Calculated properties

We ran r²SCAN+rVV10 on glassy Ga28Sb12Se60 (remark: a learned potential made the glass) and found that its high-frequency relative permittivity (ε∞) is 7.81 and its εs is 15.9.
We ran r²SCAN+rVV10 on amorphous Ta67Ba33 oxide (remark: a learned potential made the glass) and found that its high-frequency relative permittivity (ε∞) is 3.71 and its εs is 15.4.
We ran r²SCAN+rVV10 on glassy In20Ga20O60 (remark: a learned potential made the glass) and found that its high-frequency relative permittivity (ε∞) is 4.03 and its εs is 14.9.
We ran r²SCAN+rVV10 on amorphous Ti61Bi39 oxide (remark: a learned potential made the glass) and found that its high-frequency relative permittivity (ε∞) is 5.55 and its εs is 38.9.
We ran r²SCAN+rVV10 on amorphous W40Pb22Te38 oxide (remark: a learned potential made the glass) and found that its high-frequency relative permittivity (ε∞) is 4.17 and its εs is 20.8.
We ran r²SCAN+rVV10 on glassy 63.9Al2O3–36.1HfO2 (mol%) (remark: a learned potential made the glass) and found that its high-frequency relative permittivity (ε∞) is 3.19 and its εs is 11.1.
When glassy 60.7Bi2O3–17.9Nb2O5–21.4TiO2 (mol%) is calculated with r²SCAN+rVV10 (remark: a learned potential made the glass), the high-frequency relative permittivity (ε∞) is 5.14 and the εs is 32.1.
We ran r²SCAN+rVV10 on amorphous Ta37Hf36Sc27 oxide (remark: a learned potential made the glass) and found that its high-frequency relative permittivity (ε∞) is 4.27 and its εs is 18.8.
When glassy As37Ga23S40 is calculated with r²SCAN+rVV10 (remark: a learned potential made the glass), the high-frequency relative permittivity (ε∞) is 8.05 and the εs is 13.3.
We ran r²SCAN+rVV10 on glassy 57.1HfO2–25.4SiO2–5.8La2O3–11.6TiO2 (mol%) (remark: a learned potential made the glass) and found that its high-frequency relative permittivity (ε∞) is 3.82 and its εs is 15.5.
We ran r²SCAN+rVV10 on amorphous Si66Zn18Al16 oxide (remark: a learned potential made the glass) and found that its high-frequency relative permittivity (ε∞) is 2.44 and its εs is 5.60.
When glassy 78ZnO–22SiO2 (mol%) is calculated with r²SCAN+rVV10 (remark: a learned potential made the glass), the high-frequency relative permittivity (ε∞) is 3.45 and the εs is 11.5.
When glassy Ge23As18Se41Te18 is calculated with r²SCAN+rVV10 (remark: a learned potential made the glass), the high-frequency relative permittivity (ε∞) is 9.21 and the εs is 13.5.
When glassy 39.1Ta2O5–49.6SiO2–11.3Nb2O5 (mol%) is calculated with r²SCAN+rVV10 (remark: a learned potential made the glass), the high-frequency relative permittivity (ε∞) is 3.52 and the εs is 12.3.
We ran r²SCAN+rVV10 on glassy 53.5Al2O3–21.9La2O3–24.6ZrO2 (mol%) (remark: a learned potential made the glass) and found that its high-frequency relative permittivity (ε∞) is 3.46 and its εs is 15.7.
When amorphous In50Ga23Sn18Zn9 oxide is calculated with r²SCAN+rVV10 (remark: a learned potential made the glass), the high-frequency relative permittivity (ε∞) is 4.28 and the εs is 17.1.